{"compound": "pristine (001) facet of C54-type TiSi2", "system": "surface Ti atom (bonded to 8 Si, and to N of the adsorbate; level with the adsorbate-free surface's top heavy atom) beside intact adsorbed pyrrole, adsorption density 0.64 nm⁻²", "method": "RPBE ΔSCF on r²SCAN+rVV10 geometries", "remark": "its lab check passed, but had no case like this; the thin slab distorts; the surface is metastable, as it has a lower form; its calibration, in a metal, may not carry over", "Ti 2p3/2 core-electron binding energy (CEBE) from E_F on a scale anchored to one measured line [eV]": 453.90}
{"compound": "TiN(111), with a full layer of O in the places of the next N, and H on one O in three", "system": "surface Ti atom (bonded to 3 O, and to 2 O of the adsorbate; 0.8 Å above the adsorbate-free surface's top heavy atom) beside intact adsorbed O2, coverage 1.08 per nm²", "method": "r²SCAN ΔSCF on r²SCAN+rVV10 geometries", "remark": "its lab check passed, but had no case like this; an idealized termination; its calibration, in a metal, may not carry over; at best metastable, as a reacted form is lower; a bond of the surface opens", "Ti 2p3/2 core-electron binding energy (CEBE) from E_F on a scale anchored to one measured line [eV]": 456.08}
{"compound": "TiN(001)/a-HfO2/TiN(001) stack with 5.2 extra O atoms per nm²", "system": "Ti atom (bonded to 5 O at 1.80 to 2.22 Å and 1 N at 2.29 Å; 3.4 Å from the defect's centre; 2.1 Å into the amorphous HfO2 from the electrode's outer plane) at Cl on N's site (in the electrode's outer plane) in a stack", "method": "PBEsol ΔSCF on r²SCAN geometries", "remark": "atoms' shifts narrowly missed their lab check; one small model of the interface; the stack has a lower, rebuilt form; includes a wider rearrangement of the stack; atoms move off their sites; a final state screened by an electron from the metal, up to 1 eV under the poorly screened one", "BE(Ti 2p3/2) from the Fermi level after calibration against a single measured line [eV]": 457.01, "Ti 2p core-level shift (CLS) referenced to the mean binding energy within the electrode in the absence of the defect [eV]": 1.51, "Ti 2p binding energy shift due to initial-state effects, relative to the line averaged over the electrode interior before the defect is introduced [eV]": 1.15, "Ti 2p final-state shift vs. the mean peak position in the electrode interior in the absence of the defect [eV]": 0.36}
{"compound": "a-HfO2/a-SiO2 between TiN(001) electrodes with 1.7 extra O atoms per nm²", "system": "Ti atom (bonded to 1 O at 1.85 Å and 5 N at 2.12 to 2.25 Å; in the electrode's outer plane against the amorphous SiO2) in a stack", "method": "r²SCAN ΔSCF", "remark": "atoms' shifts narrowly missed their lab check; one small model of the interface", "BE(Ti 2p3/2) from the Fermi level after calibration against a single measured line [eV]": 455.99, "XPS binding-energy shift of Ti 2p referenced to the average line in the electrode's interior [eV]": 0.86}
{"compound": "clean anatase TiO2(101)", "system": "surface Ti atom (bonded to 5 O, and to Cl of the adsorbate; 0.7 Å below the adsorbate-free surface's top heavy atom; one of 2 alike) beside reacted MoOCl4 (split into Cl3MoO (on O and Ti) and Cl (on Ti)), adsorption density 0.86 nm⁻²", "method": "PBEsol ΔSCF on r²SCAN+rVV10 geometries", "remark": "its lab check passed, but had no case like this; its calibration, in a metal, may not carry over; other products may be lower; less sure for a transition metal in a compound", "binding energy E_b of the titanium 2p3/2 level with respect to the vacuum level of the surface without adsorbates (calibrated to one measured line) [eV]": 462.80}
{"compound": "monoclinic HfO2(001) between Ti3AlC(001) electrodes", "system": "Ti atom (bonded to 2 C at 2.09 to 2.10 Å and 4 Al at 2.78 to 2.99 Å; 4.1 Å into the electrode from the electrode's outer plane) in a stack", "method": "PBEsol ΔSCF on r²SCAN geometries", "remark": "atoms' shifts narrowly missed their lab check; one small model of the interface; the stack's own moments are left out", "BE(Ti 2p3/2) from the Fermi level after calibration against a single measured line [eV]": 454.63, "XPS binding-energy shift of Ti 2p referenced to the average line in the electrode's interior [eV]": 0.05, "initial-state Ti 2p binding-energy shift with respect to the average line position in the electrode interior [eV]": 0.05, "final-state effect on the titanium 2p binding energy relative to the average inside the electrode [eV]": 0.00}
{"compound": "monoclinic ZrO2(010) slab contacted on both sides by TiN(001), with a surplus of 5.5 O atoms nm⁻²", "system": "Ti atom (bonded to 1 O at 1.98 Å and 5 N at 2.09 to 2.14 Å; 2.2 Å from the defect's centre; in the electrode's outer plane) at an O vacancy (2.0 Å into the monoclinic ZrO2(010) from the electrode's outer plane) in a stack", "method": "PBEsol ΔSCF on r²SCAN geometries", "remark": "atoms' shifts narrowly missed their lab check; one small model of the interface; includes a wider rearrangement of the stack; atoms move off their sites; the defect has rebonded away from its first site", "BE(Ti 2p3/2) from the Fermi level after calibration against a single measured line [eV]": 456.20, "Ti 2p core-level shift (CLS) referenced to the mean binding energy within the electrode in the absence of the defect [eV]": 0.71, "Ti 2p binding energy shift due to initial-state effects, relative to the line averaged over the electrode interior before the defect is introduced [eV]": 0.65, "Ti 2p final-state shift vs. the mean peak position in the electrode interior in the absence of the defect [eV]": 0.06}
{"compound": "Ru(0001) with one hcp-bound O atom per four top-layer Ru atoms (2×2 periodicity)", "system": "Ti atom (in ITi; bonded to I, and to 2 O and 2 Ru of the surface) of reacted TiI4 (split into ITi (on O and Ru) and 3 × I (on Ru)), adsorption density 0.99 nm⁻²", "method": "r²SCAN ΔSCF on r²SCAN+rVV10 geometries", "remark": "its lab check passed, but had no case like this; its calibration, in a metal, may not carry over; other products may be lower; less sure for a transition metal in a compound", "Ti 2p3/2 core-electron binding energy (CEBE) from E_F on a scale anchored to one measured line [eV]": 454.84}
{"compound": "clean MgO(100)", "system": "Ti atom (bonded to 4 N, and to O of the surface) of intact adsorbed Ti(NMe2)4, adsorption density 0.71 nm⁻²", "method": "HSE06 ΔSCF on r²SCAN+rVV10 geometries", "remark": "its lab check passed, but had no case like this; its calibration, in a metal, may not carry over; less sure for a transition metal in a compound", "binding energy E_b of the titanium 2p3/2 level with respect to the vacuum level of the surface without adsorbates (calibrated to one measured line) [eV]": 460.72}
{"compound": "gaseous titanium tetrachloride (TiCl4)", "system": "Ti atom (bonded to 4 Cl), molecule in vacuo", "method": "r²SCAN ΔSCF on r²SCAN+rVV10 geometries", "remark": "its calibration, in a metal, may not carry over; less sure for a transition metal in a compound", "Ti 2p3/2 XPS binding energy on the vacuum scale with single-line experimental calibration [eV]": 464.96}
{"compound": "clean W(110)", "system": "Ti atom (in C8H23N4Ti; bonded to H and 4 N) of reacted Ti(NMe2)4 (split into C8H23N4Ti (on W) and H (on W)), adsorption density 0.88 nm⁻²", "method": "RPBE ΔSCF on r²SCAN+rVV10 geometries", "remark": "its lab check passed, but had no case like this; its calibration, in a metal, may not carry over; other products may be lower; less sure for a transition metal in a compound", "Ti 2p3/2 core-electron binding energy (CEBE) from E_F on a scale anchored to one measured line [eV]": 454.86}
{"compound": "α-cristobalite SiO2(101) with 4.9 single silanols per nm²", "system": "Ti atom (bonded to 4 O, and to O of the surface) of intact adsorbed Ti(OEt)4, coverage 0.61 per nm²", "method": "PBEsol ΔSCF on r²SCAN+rVV10 geometries", "remark": "its lab check passed, but had no case like this; its calibration, in a metal, may not carry over; less sure for a transition metal in a compound", "binding energy E_b of the titanium 2p3/2 level with respect to the vacuum level of the surface without adsorbates (calibrated to one measured line) [eV]": 462.24}
{"compound": "a-Al2O3 (7.2 OH/nm²)", "system": "Ti atom (bonded to 4 O, and to O of the surface) of intact adsorbed Ti(OMe)4, adsorption density 0.90 nm⁻²", "method": "HSE06 ΔSCF on r²SCAN+rVV10 geometries", "remark": "its lab check passed, but had no case like this; one small patch, and a learned potential made the glass; the surface is metastable, as it has a lower form; its calibration, in a metal, may not carry over; less sure, as electrons probably drifted into a level that the hole pulls down; less sure for a transition metal in a compound", "binding energy E_b of the titanium 2p3/2 level with respect to the vacuum level of the surface without adsorbates (calibrated to one measured line) [eV]": 463.24}
{"compound": "bare NiAl(110)", "system": "Ti atom (bonded to 4 Br, and to Ni of the surface) of intact adsorbed TiBr4, coverage 1.08 per nm²", "method": "r²SCAN ΔSCF on r²SCAN+rVV10 geometries", "remark": "its lab check passed, but had no case like this; its calibration, in a metal, may not carry over; less sure for a transition metal in a compound", "Ti 2p3/2 core-electron binding energy (CEBE) from E_F on a scale anchored to one measured line [eV]": 455.02}